DFT results

a-SiO₂ slab with 4.1 surface OH per nm², tris(acetylacetonato)iridium adsorbed on a full inhibitor layer of (dimethylamino)trimethylsilane (bound by SiMe3(NMe2) + H* → SiC3H9* + C2H7N; 2.8 per nm²), less one molecule per cell,, 1.45 nm² cell by transition-state theory on HSE06-D3(BJ)//r2SCAN+rVV10 (remark: not checked against measurements; one patch of a glass that a learned potential made; the slab has a lower form; with estimated vibrations) -> Arrhenius activation energy of molecular desorption (250 °C) 0.78 eV, log10 of the rate constant of molecular desorption in s⁻¹ (150 °C) 9.5, log10 of the rate constant of molecular desorption in s⁻¹ (250 °C) 11.4, log10 of the rate constant of molecular desorption in s⁻¹ (350 °C) 12.5
NH₂/NH-terminated amorphous Si₃N₄ (4.3 NH₂/nm², 4.3 NH/nm²), bis(acetylacetonato)dioxomolybdenum adsorbed on a full inhibitor layer of acetic acid (bound by AcOH + NH2* → C2H3O2* + NH3; 4.3 per nm²), less one molecule per cell,, 1.16 nm² cell by transition-state theory on rev-vdW-DF2//r2SCAN+rVV10 (remark: not checked against measurements; crowded by its periodic images; one patch of a glass that a learned potential made; the slab has a lower form; with estimated vibrations) -> Arrhenius activation energy of molecular desorption (250 °C) 0.78 eV, log10 of the rate constant of molecular desorption in s⁻¹ (150 °C) 9.2, log10 of the rate constant of molecular desorption in s⁻¹ (250 °C) 11.0, log10 of the rate constant of molecular desorption in s⁻¹ (350 °C) 12.2